Computed values

Crystal & System & Functional & Remark & log10 of the equilibrium fractional coverage of the molecular (non-dissociated) precursor state at 250 °C, ignoring its reactions \\
\hline
amorphous Si3N4 with 4.3 NH2 and 4.3 NH per nm² & tetrakis(tert-butoxo)hafnium adsorbed, 2.33 nm² cell, gas at 10 Pa & transition-state theory on rev-vdW-DF2//r²SCAN+rVV10 & not checked against measurements; one patch of a glass that a learned potential made; the slab has a lower form & -10.1 \\